DFT results

Ba3LaN8Ti2Zr2 (Pm) was studied in r2SCAN+rVV10, where its crystal density equals 5.98 g cm⁻³, its energy above the convex hull of competing phases equals 30 meV per atom, its cohesion energy equals 6.07 eV per atom and its total density of states (TDOS) at E_F equals 0.20 per eV per atom. Ag6Ge2PdRhRu4SiZn3 (P4mm) was studied in r2SCAN, harmonic, where its r2SCAN frequency of the lowest optical mode at Γ (negative values denote imaginary frequencies) equals -18 1/cm, its maximum Γ-point phonon frequency ω_max (r²SCAN, no non-analytic term correction) equals 379 1/cm, its lowest r2SCAN phonon frequency at zone-boundary points q = G/2 (negative if imaginary) equals -56 1/cm, its r2SCAN most negative phonon frequency (0 if no imaginary modes) equals -56 1/cm and its maximum phonon energy ħω_max (r²SCAN) equals 379 1/cm.